First-principles data

Crystal  Space group  System  Method  Remark  Result
α-alumina  R-3c  (C_O–Ga_Al) defect complex, lowest-energy configuration for each charge state  r2SCAN  not checked against measurements  relaxation volume of the defect with charge -1, electron chemical potential at the VBM 9.6 Å³; relaxation volume in charge state -1 with the Fermi level at the conduction band minimum 1.6 Å³
rutile tin dioxide  P4_2/mnm  (Al_Sn–In_Sn) defect complex, lowest-energy configuration for each charge state  r2SCAN  the pair may not be bound; not checked against measurements  relaxation volume of the defect with charge -2, electron chemical potential at the VBM -2.5 Å³; relaxation volume in charge state -2 with the Fermi level at the conduction band minimum -19.6 Å³; formation energy shift per percent of tensile biaxial (001) strain, q = -2, at EF = EV 6 meV/%; dE_f/dε (uniaxial stress ∥ [100], tensile ε > 0, q = -2, EF = E_VBM) 1 meV/%
HfO2  Pca21  Mg on Hf's site next to Y on Hf's site, in its lowest form at each charge  DD-r²SCAN  not checked against measurements  relaxation volume of the defect with charge 0 7.6 Å³
4H-silicon carbide  -  pair made of a substitutional P impurity at the Si site and a substitutional vanadium impurity at the Si site, lowest-energy configuration for each charge state  HSE06  not checked against measurements  relaxation volume of the defect with charge 0 3.2 Å³; biaxial strain coefficient of the formation energy, (001) plane, tensile strain positive, charge state q = 0 -123 meV/%; dE_f/dε for uniaxial stress ∥ [100] (ε > 0 in tension, q = 0, min. over orientations) -65 meV/%; rate of change of the formation energy with uniaxial-stress tensile strain along [100], q = 0, highest value over orientations -37 meV/%